Computed values

MgMo5Te8 (F-43m) was studied in MACE-MPA-0 (machine-learned potential), where its shear modulus (Hill average) equals 13.27 GPa, its Young's modulus (Hill average) equals 37.66 GPa, its elastic constant C11 equals 106.0 GPa, its elastic constant C12 equals 63.30 GPa, its elastic constant C44 equals 9.56 GPa and its Poisson's ratio (Hill average) equals 0.419.
Within PET-MAD-S 1.6 (machine-learned potential), trigonal ordered Cd₀.₇₅Zn₀.₂₅Se₀.₆₂₅Te₀.₃₇₅ (P3m1, no. 156) is found to have a shear modulus (Hill average) of 15.48 GPa, a Young's modulus (Hill average) of 41.68 GPa, an elastic constant C11 of 66.54 GPa, an elastic constant C12 of 34.93 GPa, an elastic constant C13 of 30.51 GPa and an elastic constant C33 of 83.29 GPa.